Q: What does r²SCAN give for Pb3Ru2O8 in C2 (remark: the magnetic order is undecided)?
A: The largest local moment is 1.24 μ_B and the saturation magnetic polarisation J$_{s}$ is 0.00 T.